Calculated properties

Task: estimate the transition-state theory on HSE06-D3(BJ)//r2SCAN+rVV10 result for the reaction Ru(tmm)(CO)3 → Ru(tmm)(CO)2* + CO (Ru(tmm)(CO)3 = tricarbonyl(trimethylenemethane)ruthenium) at a full inhibitor layer of butanethiol (bound by BuSH + OH* → C4H9S* + H2O; 5.7 per nm²), less one molecule per cell, on native cobalt oxide, modelled as wurtzite CoO(0001) with 5.7 bridging OH/nm² (1.40 nm² cell, gas at 10 Pa) (remark: not checked against measurements; a higher saddle may lie on the way; with estimated vibrations).
Answer: log10 of the rate constant of the reaction from the adsorbed state in s⁻¹ (250 °C) -19.2

Q: What does transition-state theory on optB88-vdW//r2SCAN+rVV10 give for the reaction Ru(tmm)(CO)3 → Ru(tmm)(CO)2* + CO* (Ru(tmm)(CO)3 = tricarbonyl(trimethylenemethane)ruthenium) at a full inhibitor layer of butyltrihydroxysilane (bound by Si(nBu)(OH)3 → SiC4H11O3* + ½ H2; 5.4 per nm²), less one molecule per cell, on bare copper(111) (1.48 nm² cell, gas at 10 Pa) (remark: not checked against measurements; a lower path may exist; a surface atom is drawn up, over an unknown barrier; from a constrained structure, not a true saddle; its electronic state is in doubt; the inhibitors move aside, over an unknown barrier; the reference layer relaxed to a lower form; with estimated vibrations)?
A: The log10 of the rate constant of the reaction from the adsorbed state in s⁻¹ (250 °C) is -24.3.

Q: What does transition-state theory on ωB97M-V//r2SCAN+rVV10 give for the reaction O-[C3H9Si]* + Si(NCO)4 → O-Si(NCO)3* + [C3H9Si]NCO at a full inhibitor layer of (dimethylamino)trimethylsilane (bound by SiMe3(NMe2) + H* → SiC3H9* + C2H7N; 0.7 per nm²) on methylated amorphous SiO2 (a model of SiOCH), with 2.8 Si-CH3 and 1.4 OH per nm² (1.45 nm² cell, gas at 10 Pa) (remark: not checked against measurements; one patch of a glass that a learned potential made; the slab may have a lower form; with estimated vibrations)?
A: The log10 of the rate constant of the reaction from the adsorbed state in s⁻¹ (250 °C) is -10.5.

Task: estimate the transition-state theory on optB88-vdW//r2SCAN+rVV10 result for the reaction [C8H18O3P]* + Ru(tmm)(CO)3 → [C8H18O3P]Ru(tmm)(CO)2* + CO (Ru(tmm)(CO)3 = tricarbonyl(trimethylenemethane)ruthenium) at a full inhibitor layer of octylphosphonic acid (bound by OctPO3H2 → PC8H18O3* + ½ H2; 5.7 per nm²), less one molecule per cell, on bare Ru(0001) (1.57 nm² cell, gas at 10 Pa) (remark: not checked against measurements; from a constrained structure, not a true saddle; the reference layer relaxed to a lower form; with estimated vibrations).
Answer: log10 of the rate constant of the reaction from the adsorbed state in s⁻¹ (250 °C) -32.7

Task: estimate the transition-state theory on rev-vdW-DF2//r2SCAN+rVV10 result for the reaction [C7H8N]* + Ru(EtCp)2 → EtCp* + [C7H8N]Ru(EtCp) (Ru(EtCp)2 = bis(ethylcyclopentadienyl)ruthenium) at a full inhibitor layer of p-toluidine (bound by toluidine → C7H8N* + ½ H2; 5.6 per nm²), less one molecule per cell, on clean (100)-oriented TiN surface (1.78 nm² cell, gas at 10 Pa) (remark: not checked against measurements; a surface atom is drawn up, over an unknown barrier; an inhibitor lifts off the surface, over an unknown barrier; from a constrained structure, not a true saddle; its electronic state is in doubt; with estimated vibrations).
Answer: log10 of the rate constant of the reaction from the adsorbed state in s⁻¹ (250 °C) -54.9

Task: estimate the transition-state theory on optB88-vdW//r2SCAN+rVV10 result for the reaction Ru(cymene)(chd·H)* + H2 → Ru(chd·H)(H2)* + cymene (with the co-reactant's H-H bond parted) on non-crystalline HfO₂ (OH coverage 6.7 nm⁻²) carrying the adduct of O-H* + Ru(cymene)(chd) → O-Ru(cymene)(chd·H)* (1.19 nm² cell, gas at 10 Pa) (remark: not checked against measurements; a lower path may exist; a structure isn't fully relaxed; crowded by its periodic images; one patch of a glass that a learned potential made; the saddle may be that of another motion; with estimated vibrations).
Answer: log10 of the rate constant of the reaction from the adsorbed state in s⁻¹ (250 °C) 0.0

Q: What does transition-state theory on optB88-vdW//r2SCAN+rVV10 give for the reaction Mo(NtBu)2(NMe2)* + H2 → MoH(NtBu)(NHtBu)(NMe2)* on β-Si3N4(0001) with 6.0 OH and 6.0 NH per nm², carrying the product of O-H* + Mo(NtBu)2(NMe2)2 → O-Mo(NtBu)2(NMe2)* + HNMe2 (1.50 nm² cell, gas at 10 Pa) (remark: not checked against measurements; a lower path may exist; the precursor's own reaction is doubtful; the slab has a lower form; with estimated vibrations)?
A: The log10 of the rate constant of the reaction from the adsorbed state in s⁻¹ (250 °C) is -4.8.

Task: estimate the transition-state theory on rev-vdW-DF2//r2SCAN+rVV10 result for the reaction MoO2(acac)2 → C10H13MoO6* + H* (by C-H scission; MoO2(acac)2 = bis(acetylacetonato)dioxomolybdenum) at a full inhibitor layer of acetylacetone (enol) (bound by Hacac → C5H7O2* + ½ H2; 2.7 per nm²) on bare W(110) (1.48 nm² cell, gas at 10 Pa) (remark: not checked against measurements; with estimated vibrations).
Answer: log10 of the rate constant of the reaction from the adsorbed state in s⁻¹ (250 °C) -3.1

Q: What does transition-state theory on rev-vdW-DF2//r2SCAN+rVV10 give for the reaction AlCl3 → AlCl2* + Cl* at a full inhibitor layer of aniline (bound by aniline → C6H6N* + ½ H2; 2.6 per nm²) on bare molybdenum(110) (1.54 nm² cell, gas at 10 Pa) (remark: not checked against measurements; the inhibitors move aside, over an unknown barrier; with estimated vibrations)?
A: The log10 of the rate constant of the reaction from the adsorbed state in s⁻¹ (250 °C) is -6.8.